Computed values

Ti4ZnN3 [P63/mmc, hexagonal], Al-on-Zn substitution (AlZn), 25% Al-doped by GGA-PBEsol => density of states within about 0.4 eV of the Fermi level 0.422 states/eV per atom